[GGA-PBEsol] cubic scandium oxide, H_i migration, path: the lowest for long-range travel, charge -1 (remark: not checked against measurements): activation energy for migration = 1.42 eV
[dielectric-dependent r²SCAN hybrid on r²SCAN geometries] InP (indium phosphide) (F-43m), In-site Ti in the core of the 30° In-core Shockley partial, Burgers vector 1/6⟨112⟩, line along ⟨110⟩, glide plane (111), core structure: glide set, with its core atoms paired along the line, one defect per 16.7 Å of line (remark: the same calculation in r2SCAN missed its lab check in Si): dislocation binding energy of the defect with charge 0, positive if attractive = 0.24 eV